With HSE06 ΔSCF on r2SCAN+rVV10 geometries, we obtain for an F atom (in C5H5F3O2; bonded to C; one of 3 alike) of reacted trifluoroacetylacetone (enol) (turned into C6H8F3O2 (with CH3 from the slab, on Si)) on SiO2(101) (α-cristobalite, OSiMe3: 2.4 nm⁻², OH: 2.4 nm⁻²) (at a coverage of 0.61/nm²) (remark: its lab check passed, but had no case like this; one of several forms of this termination; other products may be lower) a F 1s core-level binding energy (CLBE, from the surface's pre-adsorption vacuum level, aligned to one measured peak) of 692.63 eV.